Computed values

α-PtO$_{2}$ [P$\bar{3}$m1], two-dimensional (2D) nanosheet, 2 layers by SevenNet-l3i5+D3(BJ) (machine-learned potential) => cleavage energy 0.70 J/m2
γ′-TiCo$_{3}$(111) surface, 8.2 Å film by DFT-PBEsol => work function 4.93 eV
R8 Ge by DFT-PBEsol => density of states within about 0.2 eV of the Fermi level 0.133 states/eV per atom
TaRu [R-3m] by DFT-PBEsol => formation energy 0.02 eV/atom
Al3PAs2 [I-4m2], (100) surface, 6.0 Å film by PET-OMAD-S (machine-learned potential) => surface energy 0.89 J/m2
orthorhombic Ni$_{4}$CuAuIn$_{6}$ [Immm] by PET-OMat-S (machine-learned potential) => bulk modulus 95 GPa
KFe2As2 [I4/mmm] by SevenNet-l3i5 (machine-learned potential) => volume 20.0 Å³/atom
hexagonal K$_{3}$P(0001) surface [P6$_{3}$/mmc], 19.4 Å film by PET-OMat-S (machine-learned potential) => surface energy 0.19 J/m2
trigonal SnSi$_{2}$Ge$_{3}$ [P3m1] by DFT-r2SCAN => volume 23.7 Å³/atom
rhombohedral CdCl$_{2}$ [R$\bar{3}$m], two-dimensional (2D) nanosheet, 2 layers by CHGNet 0.3.0+D3(BJ) (machine-learned potential) => cleavage energy 0.16 J/m2
rhombohedral MgCdSSe(11$\bar{2}$0) surface [R3m], 6.2 Å film by DFT-PBEsol => calculated band gap 2.19 eV
layered hexagonal AlN [P6$_{3}$/mmc] by DFT-PBE (remark: doubtful: it includes the strain energy of another functional's geometry) => formation energy -1.31 eV/atom; vs experiment: AlN (hexagonal, P63mc): formation enthalpy = -318.6 kJ/mol
2H Cu$_{3}$Al martensite by DFT-r2SCAN => lattice constant a 4.193 Å, lattice constant b 5.109 Å, lattice constant c 4.502 Å, density 7.495 g/cm³, mean distance to the nearest neighbour 2.549 Å, shortest distance between two atoms 2.544 Å
rhombohedral Sb$_{2}$STe$_{2}$ [R3m], two-dimensional (2D) nanosheet, 2 layers by PBE+D3(BJ) (remark: doubtful) => electron affinity 3.91 eV
Li2Si [R-3m], neutral Li vacancy (13-fold site), 24-atom cell by DFT-r2SCAN => density of states within about 0.4 eV of the Fermi level 0.175 states/eV per atom
monoclinic HfCl$_{4}$ [P2/c] by optB88-vdW => shear modulus (Hill average) 9.96 GPa, Young's modulus (Hill average) 25.26 GPa
TaNbB2 [Amm2], (010) surface, 9.8 Å film by DFT-PBEsol => mean distance to the nearest neighbour 2.082 Å, distance between the film's outermost nuclei 7.997 Å, shortest distance between two atoms 1.784 Å
thortveitite (Sc2Si2O7) [C2/m], (110) surface, 10.1 Å film by DFT-PBEsol => surface energy 0.95 J/m2
tetragonal CuAuSn [I4/mmm] by revPBE (remark: doubtful: it includes the strain energy of another functional's geometry) => formation energy -0.06 eV/atom
greenockite (CdS) by DFT-PBE => formation energy -0.66 eV/atom; vs experiment: formation enthalpy = -161.9 kJ/mol (hexagonal)
tetragonal ordered InP$_{0.75}$Sb$_{0.25}$ [I$\bar{4}$2m], neutral H at an interstitial site, 32-atom cell, from the pure elements by DFT-PBEsol => formation energy 1.26 eV
monoclinic InB$_{3}$N$_{2}$P$_{2}$ [Cm] by DFT-PBEsol => volume 13.0 Å³/atom
tetragonal Fe$_{2}$PtNi [P4/mmm] by DFT-PBEsol => density of states within about 0.4 eV of the Fermi level 0.752 states/eV per atom, spin polarisation near the Fermi level -32.14 %, largest spin moment on one atom 2.787 μB, shear modulus (Hill average) 105.2 GPa, Young's modulus (Hill average) 271.7 GPa, elastic constant C11 291.2 GPa
orthorhombic Ga$_{4}$AlP$_{3}$As$_{2}$ [Imm2] by GFN1-xTB (tight binding) => shear modulus (Hill average) 35.51 GPa, Young's modulus (Hill average) 90.01 GPa